At the r2SCAN molecular dynamics level, the recoil ejection of O from the surface of W(110)-(2×1)-O, 0.5 ML O in threefold hollow sites (kick 50° from the outward normal at a random open azimuth to the outermost O, which has 3 O-W bonds to the surface, 1.13 nm² cell at 0 K, single trajectory after a 9.075 eV recoil) shows a magnetic moment within the O's atomic spheres (at 8.17 fs) of 0.00 μB, a magnetic moment within the O's atomic spheres (at 20.85 fs) of 0.88 μB, a magnetic moment within the O's atomic spheres (at 38.23 fs) of 1.12 μB, a magnetic moment within the O's atomic spheres (at 60.04 fs) of 1.39 μB, a magnetic moment within the O's atomic spheres (at 77.02 fs) of 1.46 μB and a magnetic moment within the O's atomic spheres (at 97.14 fs) of 1.47 μB.

At the r2SCAN molecular dynamics level, the recoil ejection of O from the surface of amorphous Si₂N₂O with 1.7 NH₂, 3.4 OH and 3.4 NH per 100 Å² (one trajectory with 17.06 eV imparted along the outward normal to O lying 2.79 Å below the uppermost atom and held to the surface by 2 O-Si bonds, 1.18 nm² surface cell at 0 K) (remark: a learned potential made the glass) shows a magnetic moment within the O's atomic spheres (at 3.79 fs) of 0.00 μB, a magnetic moment within the O's atomic spheres (at 7.83 fs) of 0.00 μB, a magnetic moment within the O's atomic spheres (at 11.72 fs) of 0.00 μB, a magnetic moment within the O's atomic spheres (at 17.81 fs) of 0.16 μB, a magnetic moment within the O's atomic spheres (at 25.45 fs) of 1.12 μB and a magnetic moment within the O's atomic spheres (at 33.88 fs) of 1.28 μB.